Computed values

Sr₄Zr₃TiO₁₂ (space group #2), temperature: 300 K / r2SCAN meta-GGA / Γ_4ph as a percentage of Γ_total for heat-carrying phonons: 19 / tunnelling contribution as a percentage of thermal conductivity: 46
Sr₂BN₂Br (space group #166), temperature: 600 K / r2SCAN meta-GGA / Γ_4ph as a percentage of Γ_total for heat-carrying phonons: 23 / tunnelling contribution as a percentage of thermal conductivity: 6
BiTiSbO₆ (space group #163), temperature: 300 K / r2SCAN meta-GGA / Γ_4ph as a percentage of Γ_total for heat-carrying phonons: 16 / tunnelling contribution as a percentage of thermal conductivity: 26
Sr₂OsH₆ (space group #225), temperature: 300 K / r2SCAN meta-GGA / Γ_4ph as a percentage of Γ_total for heat-carrying phonons: 23
Zn4B6O13 (space group I-43m), at 600 K / r2SCAN meta-GGA / Γ_4ph as a percentage of Γ_total for heat-carrying phonons: 9 / tunnelling contribution as a percentage of thermal conductivity: 7
Mg₄P₆N₁₂Se (space group #217), temperature: 600 K / r2SCAN meta-GGA / Γ_4ph as a percentage of Γ_total for heat-carrying phonons: 7 / tunnelling contribution as a percentage of thermal conductivity: 4
BaAlGeH (space group #156), temperature: 600 K / r2SCAN meta-GGA / Γ_4ph as a percentage of Γ_total for heat-carrying phonons: 19
YBO₂Te (space group #36), temperature: 300 K / r2SCAN meta-GGA / Γ_4ph as a percentage of Γ_total for heat-carrying phonons: 9 / tunnelling contribution as a percentage of thermal conductivity: 2
MgMnP4O12 (space group C2/c), at 600 K / r²SCAN+U / Γ_4ph as a percentage of Γ_total for heat-carrying phonons: 38
SrTi₄(AsO₄)₆ (space group #148), temperature: 300 K / r2SCAN meta-GGA / Γ_4ph as a percentage of Γ_total for heat-carrying phonons: 14 / tunnelling contribution as a percentage of thermal conductivity: 46
BaSrMgWO₆ (space group #216), temperature: 300 K / r2SCAN meta-GGA / Γ_4ph as a percentage of Γ_total for heat-carrying phonons: 29 / tunnelling contribution as a percentage of thermal conductivity: 22
SrMo₃O₆(PO₄)₂ (space group #11), temperature: 600 K / r²SCAN+U / Γ_4ph as a percentage of Γ_total for heat-carrying phonons: 19 / tunnelling contribution as a percentage of thermal conductivity: 40
SrZr4(AsO4)6 (space group R-3), at 300 K / r2SCAN meta-GGA / Γ_4ph as a percentage of Γ_total for heat-carrying phonons: 18 / tunnelling contribution as a percentage of thermal conductivity: 52
GeO₂ (space group #119), temperature: 300 K / r2SCAN meta-GGA / Γ_4ph as a percentage of Γ_total for heat-carrying phonons: 10 / tunnelling contribution as a percentage of thermal conductivity: 2
Cu₂(PO₄)(OH) (space group #14), temperature: 300 K / r2SCAN meta-GGA / Γ_4ph as a percentage of Γ_total for heat-carrying phonons: 11 / tunnelling contribution as a percentage of thermal conductivity: 36
SiO2 (space group P21/c), at 300 K / r2SCAN meta-GGA / Γ_4ph as a percentage of Γ_total for heat-carrying phonons: 11 / tunnelling contribution as a percentage of thermal conductivity: 17
SrAlGeH (space group #156), temperature: 600 K / r2SCAN meta-GGA / Γ_4ph as a percentage of Γ_total for heat-carrying phonons: 25
CsAlO2 (space group Fd-3m), at 300 K / r2SCAN meta-GGA / Γ_4ph as a percentage of Γ_total for heat-carrying phonons: 19
Zn₄B₆O₁₂S (space group #217), temperature: 300 K / r2SCAN meta-GGA / Γ_4ph as a percentage of Γ_total for heat-carrying phonons: 4 / tunnelling contribution as a percentage of thermal conductivity: 2
K₃B₆O₁₀Cl (space group #160), temperature: 600 K / r2SCAN meta-GGA / Γ_4ph as a percentage of Γ_total for heat-carrying phonons: 29
CrP3O9 (space group P21/c), at 600 K / r²SCAN+U / Γ_4ph as a percentage of Γ_total for heat-carrying phonons: 21 / tunnelling contribution as a percentage of thermal conductivity: 37
KZn₄(BO₃)₃ (space group #13), temperature: 300 K / r2SCAN meta-GGA / Γ_4ph as a percentage of Γ_total for heat-carrying phonons: 25 / tunnelling contribution as a percentage of thermal conductivity: 41
LaC₂IO₆ (space group #15), temperature: 300 K / r2SCAN meta-GGA / Γ_4ph as a percentage of Γ_total for heat-carrying phonons: 8 / tunnelling contribution as a percentage of thermal conductivity: 9
CaB2O4 (space group Pbcn), at 300 K / r2SCAN meta-GGA / Γ_4ph as a percentage of Γ_total for heat-carrying phonons: 10 / tunnelling contribution as a percentage of thermal conductivity: 9
AgCO₃ (space group #15), temperature: 300 K / r2SCAN meta-GGA / Γ_4ph as a percentage of Γ_total for heat-carrying phonons: 14 / tunnelling contribution as a percentage of thermal conductivity: 7
SrGaH5 (space group Pnma), at 300 K / r2SCAN meta-GGA / Γ_4ph as a percentage of Γ_total for heat-carrying phonons: 16 / tunnelling contribution as a percentage of thermal conductivity: 11
KBe₂B₃O₇ (space group #15), temperature: 300 K / r2SCAN meta-GGA / Γ_4ph as a percentage of Γ_total for heat-carrying phonons: 15 / tunnelling contribution as a percentage of thermal conductivity: 10
AgZnPO₄ (space group #14), temperature: 300 K / r2SCAN meta-GGA / Γ_4ph as a percentage of Γ_total for heat-carrying phonons: 12 / tunnelling contribution as a percentage of thermal conductivity: 33
beta-VO(SO₄) (space group #62), temperature: 600 K / r²SCAN+U / Γ_4ph as a percentage of Γ_total for heat-carrying phonons: 21 / tunnelling contribution as a percentage of thermal conductivity: 25
WP3O9 (space group Cc), at 300 K / r²SCAN+U / Γ_4ph as a percentage of Γ_total for heat-carrying phonons: 27 / tunnelling contribution as a percentage of thermal conductivity: 38
SrNi2(AsO4)2 (space group R-3), at 300 K / r²SCAN+U / Γ_4ph as a percentage of Γ_total for heat-carrying phonons: 21
K₃Lu(PO₄)₂ (space group #11), temperature: 300 K / r2SCAN meta-GGA / Γ_4ph as a percentage of Γ_total for heat-carrying phonons: 13 / tunnelling contribution as a percentage of thermal conductivity: 25